DFT results

According to hybrid DFT (HSE06), Ge7Se (P2/m) has a calculated VBM–CBM gap of 0.41 eV.
At the hybrid DFT (HSE06) level, AgScTe2 (No. 186) shows a calculated VBM–CBM gap of 1.13 eV.
Measurements on As2S3 (monoclinic, P21/c) find a band gap of 2.6 eV. At the DD-RSH-CAM with spin-orbit coupling level, anorpiment (arsenic trisulfide) shows a calculated VBM–CBM gap of 3.09 eV.
According to hybrid DFT (HSE06), stannite Ag2CdGeSe4 has a calculated VBM–CBM gap of 0.85 eV.